Calculated properties

| Formula | Space group | Case | Theory | Remark | Result |
|---|---|---|---|---|---|
| CoZn5Hf6N2 | Ima2, no. 46 | middle pair | PBEsol | - | pairwise interaction energy ΔE_int (positive = repulsive) -0.130 eV |
| NiMoAs | P-62m, no. 189 | - | PBEsol+DMFT | - | largest screened d-shell local moment in the paramagnetic phase 0.187 μB; maximum instantaneous local moment of a d shell 1.794 μB |
| Ga4Au2AgCuO8 | C2/m, no. 12 | - | PBEsol | - | volume per atom 11.7 Å³/atom |
| Hf4O | C2/c, no. 15 | Zr_Hf center (14-fold site), on 1 of 24 sublattice sites | optB88-vdW | doubtful: it includes the strain energy of another functional's geometry | energy of substitution 0.02 eV |